Calculated properties

- D88 Mo5Si3: DFT (PBE) lattice constant a 7.291 Å, lattice constant c 5.065 Å, density 8.035 g/cm³, mean distance to the nearest neighbour 2.515 Å; vs experiment: a = 7.271, c = 4.992 Å (hexagonal, stabilized by carbon), density = 8.17 g/cm³ (hexagonal, stabilized by carbon)